Simulation summary

Within r²SCAN+rVV10, the reaction Ru(tmm)(CO)3 → Ru(tmm)(CO)2* + CO* (Ru(tmm)(CO)3 = tricarbonyl(trimethylenemethane)ruthenium) at a full inhibitor layer of C6H6 (bound by C6H6 → C6H6*; 2.5 per nm²) on bare ruthenium(0001) (1.57 nm² surface unit cell) (remark: includes a rearrangement of the surface; the inhibitors move aside, over an unknown barrier) is found to have a reacting Ru-C distance at the transition state (shorter of two) of 1.90 Å, a reacting Ru-C distance at the transition state (longer of two) of 2.45 Å and a reacting Ru-Ru distance at the transition state of 3.15 Å.

Within r²SCAN+rVV10, the reaction Ru(dmbd)(CO)3 → Ru(dmbd)(CO)2* + CO* (Ru(dmbd)(CO)3 = tricarbonyl(2,3-dimethylbutadiene)ruthenium) at a full inhibitor layer of acetylacetone (enol) (bound by Hacac → C5H7O2* + ½ H2; 3.4 per nm²), less one molecule per cell, on bare TiN(100) (1.78 nm² cell) is found to have a reacting Ru-C distance at the transition state of 2.75 Å, a reacting Ru-N distance at the transition state of 4.13 Å and a reacting C-Ti distance at the transition state of 2.41 Å.